With DFT-PBEsol, we obtain for the neutral point defect V_Pb (site 2 of 2) in orthorhombic Pb3CdSeTe3 (No. 47) (supercell size: 32 atoms) (remark: doubtful) a net μ_spin per cell of 0.282 μ_B and a largest atomic spin magnetic moment of 0.031 μ_B.

With DFT-r2SCAN, we obtain for the neutral point defect Vac_F in rhombohedral AgVF6 (No. 148) (supercell size: 32 atoms) a net μ_spin per cell of 1 μ_B and a largest atomic spin magnetic moment of 0.771 μ_B.

Calculations on the point defect Mn_Cr in tetragonal CrPt2Pd (No. 123) (on 1 of 8 sublattice sites) with DFT-HSE06 (remark: doubtful) yield a net μ_spin per cell of 23.05 μ_B.

Calculations on the neutral point defect V_At (2-fold site) in triclinic HfAt4 (No. 2) (supercell size: 30 atoms) with DFT-PBEsol yield a net μ_spin per cell of 1 μ_B and a largest atomic spin magnetic moment of 0.508 μ_B.

With DFT (LDA), we obtain for a neutral W vacancy (site 3 of 3) in VW3Se8 (Pmm2) (24-atom cell) (remark: doubtful) a net μ_spin per cell of 0.007 μ_B.

With DFT-PBEsol, we obtain for the point defect Cu_Cd (site 2 of 2) in triclinic cadmium pyroborate (No. 2) (on 1 of 8 sublattice sites) a net μ_spin per cell of 1 μ_B and a largest atomic spin magnetic moment of 0.643 μ_B.

With r²SCAN+rVV10, we obtain for the neutral point defect V_Sr (10-fold site) in monoclinic Sr3Cr2O8 (No. 5) (supercell size: 26 atoms) a net μ_spin per cell of 2 μ_B and a largest atomic spin magnetic moment of 0.874 μ_B.

Calculations on the point defect Co_Mg (site 2 of 2) in β-magnesium molybdate (on 1 of 8 sublattice sites) with DFT-r2SCAN yield a net μ_spin per cell of 3 μ_B and a largest atomic spin magnetic moment of 2.628 μ_B.

Calculations on the point defect Au_Li in rhombohedral LiLa2FeO6 (No. 148) (on 1 of 4 sublattice sites) with r²SCAN+rVV10 (remark: not the ground state) yield a net μ_spin per cell of 14 μ_B and a largest atomic spin magnetic moment of 3.116 μ_B.

With DFT-r2SCAN, we obtain for the neutral point defect Vac_V in cubic CsVF3 (supercell size: 40 atoms) a net μ_spin per cell of 1.009 μ_B and a largest atomic spin magnetic moment of 2.469 μ_B.

With MS1, we obtain for the point defect Rh_Sn in pyrochlore lanthanum stannate (on 1 of 8 sublattice sites) a net μ_spin per cell of 1 μ_B and a largest atomic spin magnetic moment of 0.714 μ_B.

Calculations on a neutral Ni-on-Mn antisite in Ac2MnNiO6 (C2/m) (40-atom cell) with DFT-PBEsol (remark: doubtful: the moment doesn't fit the electron count, so bands are partly filled on this k-mesh) yield a net μ_spin per cell of 15.67 μ_B and a largest atomic spin magnetic moment of 2.687 μ_B.

Calculations on the neutral point defect Al_P (site 3 of 8) in trigonal GaAl7P8 (No. 156) (supercell size: 48 atoms) with r²SCAN+D3(BJ)-ATM yield a net μ_spin per cell of 2 μ_B and a largest atomic spin magnetic moment of 0.324 μ_B.

Calculations on the point defect Au_In in corundum-type indium oxide (No. 167) (3.57% Au doping) with r²SCAN+D4 yield a net μ_spin per cell of 2 μ_B and a largest atomic spin magnetic moment of 0.890 μ_B.

With vdW-DF-cx, we obtain for the neutral point defect V_Ba (site 1 of 2) in trigonal Ba3Y2MoO9 (No. 164) (supercell size: 30 atoms) a net μ_spin per cell of 2 μ_B and a largest atomic spin magnetic moment of 0.339 μ_B.

Calculations on the neutral point defect V_Mg (site 1 of 3) in trigonal Mg3CdZn4O8 (No. 156) (supercell size: 48 atoms) with DFT-r2SCAN (remark: doubtful: the moment doesn't fit the electron count, so bands are partly filled on this k-mesh) yield a net μ_spin per cell of 1.757 μ_B and a largest atomic spin magnetic moment of 0.321 μ_B.